Computed values

With PBE0-D3(BJ)//ωB97X-D3(BJ), we obtain for the gas-phase dissociative electron attachment e⁻ + As(OH)(OiPr)2 → As(OiPr)2⁻ + OH (remark: not checked against measurements) a thermochemical threshold at 0 K of 2.83 eV.
Calculations on the gas-phase dissociative ionization e⁻ + AsMe2(NEt2) → AsMe(NEt2) + CH3⁺ + 2 e⁻ with r2SCAN-D4//ωB97X-D3(BJ) (remark: not checked against measurements) yield a thermochemical threshold at 0 K of 12.46 eV.
With ωB97M-V//ωB97X-D3(BJ), we obtain for the gas-phase dissociative electron attachment e⁻ + La(NH2)(NMe2)2 → La(NMe2)2 + NH2⁻ (remark: not checked against measurements) a thermochemical threshold at 0 K of 3.39 eV.
With B2GP-PLYP-D3(BJ)//ωB97X-D3(BJ), we obtain for the gas-phase ion-pair formation e⁻ + MnCp(C2H4)(CO)2 → MnCp(CO)2⁻ + C2H4⁺ + e⁻ (remark: not checked against measurements; the double hybrid and the other functionals disagree; spin-contaminated) a thermochemical threshold at 0 K of 11.63 eV.
Calculations on the gas-phase dissociative electron attachment e⁻ + BMe2(NEt2) → BMe(NEt2)⁻ + CH3 with CCSD(T)//ωB97X-D3(BJ) (remark: not checked against measurements) yield a thermochemical threshold at 0 K of 4.34 eV.
Calculations on the process e⁻ + Rh(SiH3)(CO)3 → Rh(CO)3 + SiH3⁻ (dissociative attachment, gas phase) with CCSD(T)//ωB97X-D3(BJ) (remark: not checked against measurements) yield a thermochemical threshold at 0 K of 1.55 eV.
Calculations on the gas-phase dissociative ionization e⁻ + HfCp(OMe) → Hf(OMe)⁺ + Cp + 2 e⁻ with CCSD(T)//ωB97X-D3(BJ) (remark: not checked against measurements; spin-contaminated) yield a thermochemical threshold at 0 K of 10.43 eV.
With B2GP-PLYP-D3(BJ)//ωB97X-D3(BJ), we obtain for the electron-impact fragmentation of LaCl3(CO) gas into the anion LaCl3⁻ and the cation CO⁺ (remark: not checked against measurements) a thermochemical threshold at 0 K of 13.10 eV.
Calculations on the gas-phase dissociative ionization e⁻ + Nb(O)Et3 → NbEt3⁺ + O + 2 e⁻ with r2SCAN-D4//ωB97X-D3(BJ) (remark: not checked against measurements) yield a thermochemical threshold at 0 K of 13.29 eV.
With ωB97M-V//ωB97X-D3(BJ), we obtain for the gas-phase dissociative ionization e⁻ + ScCp2(SH) → ScCp(SH) + Cp⁺ + 2 e⁻ (remark: not checked against measurements) a thermochemical threshold at 0 K of 12.63 eV.
Calculations on the gas-phase ion-pair formation e⁻ + Si(OH)(OEt)2 → Si(OH)(OEt)⁺ + OEt⁻ + e⁻ with CCSD(T)//ωB97X-D3(BJ) (remark: not checked against measurements) yield a thermochemical threshold at 0 K of 9.90 eV.
Calculations on the gas-phase dissociative electron attachment e⁻ + Mg(OH)(acac) → Mg(acac)⁻ + OH (acac: acetylacetonato) with B2GP-PLYP-D3(BJ)//ωB97X-D3(BJ) (remark: not checked against measurements) yield a thermochemical threshold at 0 K of 4.39 eV.